DFT results

CuAg3Hf2P4 (Cm, #8) by HSE06 (remark: doubtful: it includes the strain energy of another functional's geometry) => Cu2HfP2–Ag2HfP2 mixing energy (P-3m1 endmembers as reference) 12.48 meV atom⁻¹